Calculated properties

Zr₃TaC₂N₂ (#166), (0001)-plane biaxial strain: -1.5% by HSE06 hybrid DFT -> calculated E_g 0.0 eV
SrTiPt₂In (#119) by HSE06 hybrid DFT (remark: without LO-TO splitting) -> maximum zone-center phonon frequency (no LO-TO splitting) 209 cm^-1